First-principles data

According to r2SCAN meta-GGA, the 12 O atoms (those within 4 Å of the defect) at an O vacancy holding one H (charge -1; as H on metal; the missing O was bonded to 1 In, 1 Ga and 1 Zn; nearest metals In at 2.0 Å, Zn at 2.0 Å, Ga at 2.0 Å, Ga at 3.0 Å and Zn at 3.7 Å) in amorphous InGaZnO4 with a low mass density of 4.75 g cm⁻³ (remark: not checked against measurements; a learned potential made the glass; it may ionize in a larger cell; metals trap two of the electrons, and in HSE06 such forms are almost never as stable as charge +1; without the cell's charged background, about 0.2 eV higher per unit of positive charge) has a mean initial-state O 1s binding-energy shift (relative to the same atoms without the defect) of -0.19 eV.
According to r2SCAN meta-GGA, the 11 O atoms (those within 4 Å of the defect) at an O vacancy (charge +2; the missing O was bonded to 1 In and 3 Zn; nearest metals Zn at 2.0 Å, Zn at 2.0 Å, Zn at 2.3 Å, In at 2.4 Å and In at 3.3 Å) in amorphous mixed oxide of indium, gallium and zinc in the atomic proportions 1:1:2 (remark: not checked against measurements; a learned potential made the glass; includes a lasting rearrangement of the glass; without the cell's charged background, about 0.2 eV higher per unit of positive charge) has a mean initial-state O 1s binding-energy shift (relative to the same atoms without the defect) of 0.32 eV.